Computed values

hexagonal TiCr<sub>2</sub>AlC<sub>2</sub> (chromium titanium aluminum carbide) [No. 194] (external pressure of 10 GPa) was studied in OFR2, where its mean density of states in a window of roughly ±0.4 eV centred on E<sub>F</sub> equals 0.545 states/eV per atom, its spin polarization ratio near the Fermi energy equals 30.16 % and its largest single-site spin moment (m<sub>max</sub>) equals 1.019 Bohr magnetons.
Within DFT-r2SCAN, μ-phase Ta<sub>7</sub>Ni<sub>6</sub> is found to have a mean density of states in a window of roughly ±0.4 eV centred on E<sub>F</sub> of 0.889 states/eV per atom, a Voigt–Reuss–Hill shear modulus of 108.4 GPa, a Young's modulus E in the Hill approximation of 281.2 GPa, a C11 of 396.1 GPa, a C12 of 147.9 GPa and a C13 of 146.1 GPa.
orthorhombic Ti<sub>2</sub>PtSiGe [No. 26] was studied in DFT-PBEsol, where its mean density of states in a window of roughly ±0.4 eV centred on E<sub>F</sub> equals 0.643 states/eV per atom.
Within DFT-r2SCAN, monoclinic Ta<sub>3</sub>WAs<sub>4</sub> [No. 8] is found to have a mean density of states in a window of roughly ±0.4 eV centred on E<sub>F</sub> of 0.381 states/eV per atom and a relative energy E<sub>rel</sub> (reference: Cc ordering) of -0.031 meV per atom.
orthorhombic Zr<sub>4</sub>NO [No. 65] was studied in DFT-PBEsol, where its mean density of states in a window of roughly ±0.4 eV centred on E<sub>F</sub> equals 0.493 states/eV per atom and its relative energy E<sub>rel</sub> (reference: I41md ordering) equals -4.808 meV per atom.
Within TPSS, SrCaNi8Sn4 [I422] (+2.4% biaxial strain in the (110) plane) is found to have a mean density of states in a window of roughly ±0.4 eV centred on E<sub>F</sub> of 0.740 states/eV per atom.
Within DFT-PBEsol, Y6AsBi3Sb2 [C2] (+3% uniaxial strain along [100]) is found to have a mean density of states in a window of roughly ±0.4 eV centred on E<sub>F</sub> of 0.187 states/eV per atom, a strain energy per atom of 5.344 meV per atom and a uniaxial stress (+ tensile, − compressive) of 2.143 GPa.
Within DFT-r2SCAN, trigonal Sr<sub>3</sub>Sc<sub>2</sub>ZrO<sub>9</sub> [No. 164] is found to have a mean density of states in a window of roughly ±0.4 eV centred on E<sub>F</sub> of 0.720 states/eV per atom.
triclinic Y<sub>2</sub>Au<sub>2</sub>ZnHg<sub>2</sub> [No. 2] was studied in DFT-r2SCAN (remark: doubtful: a label or description may not fit the structure that was computed), where its mean density of states in a window of roughly ±0.4 eV centred on E<sub>F</sub> equals 0.512 states/eV per atom and its relative energy E<sub>rel</sub> (reference: Cm ordering) equals -5.549 meV per atom.
rhombohedral In<sub>4</sub>Ga<sub>3</sub>P<sub>5</sub>As<sub>2</sub> [No. 160] (constrained to the In<sub>4</sub>Ga<sub>3</sub>P<sub>5</sub>Sb<sub>2</sub> lattice) was studied in optPBE-vdW, where its mean density of states in a window of roughly ±0.4 eV centred on E<sub>F</sub> equals 0.462 states/eV per atom.
Sr2Cu2O5 [Pbam] (-1% uniaxial strain along [001]) was studied in DFT-r2SCAN, where its mean density of states in a window of roughly ±0.4 eV centred on E<sub>F</sub> equals 0.419 states/eV per atom, its strain energy per atom equals 0.461 meV per atom and its uniaxial stress (+ tensile, − compressive) equals -1.636 GPa.
Within DFT-PBEsol, Pt6Al8Si [R-3] (on the lattice of Pt6Ga8Si) is found to have a mean density of states in a window of roughly ±0.4 eV centred on E<sub>F</sub> of 0.191 states/eV per atom.